DFT-PBEsol run on Ni2CuGa in P4/mmm (remark: doubtful) finished: mean carrier speed at the Fermi energy = 3.618 10⁵ m/s
DFT-r2SCAN run on ZrGa2In in P4/mmm (remark: doubtful) finished: mean carrier speed at the Fermi energy = 6.983 10⁵ m/s
vdW-DF3-opt2 run on HgBiP in P3m1 (remark: doubtful) finished: mean carrier speed at the Fermi energy = 8.248 10⁵ m/s
DFT-HSE06 run on AgSn in P4/nmm (remark: doubtful) finished: mean carrier speed at the Fermi energy = 10.16 10⁵ m/s
HSE12s+SOC run on MoPt in P21/m (remark: doubtful) finished: mean carrier speed at the Fermi energy = 4.971 10⁵ m/s
HSEsol run on RhPt2Zn in Cmmm, (001) in-plane biaxial strain of -4.5% finished: mean carrier speed at the Fermi energy = 5.843 10⁵ m/s, E(ε) − E(0) = 80.19 meV per atom, ⟨σ∥⟩ (tension positive) = -21.41 GPa
TM run on NbGa in Cmcm, (010) in-plane biaxial strain of -1% finished: mean carrier speed at the Fermi energy = 4.656 10⁵ m/s, E(ε) − E(0) = 4.298 meV per atom, ⟨σ∥⟩ (tension positive) = -3.925 GPa
DFT-r2SCAN run on InSn3 in I4/mmm finished: mean carrier speed at the Fermi energy = 12.82 10⁵ m/s, isotropically averaged Drude plasma energy = 9.881 eV, ab-plane unscreened plasma frequency = 9.549 eV, ωp ∥ c = 10.51 eV, direction-averaged ρλ = 7.477 10⁻¹⁶ Ω m², bulk resistivity × MFP, basal plane = 8.025 10⁻¹⁶ Ω m²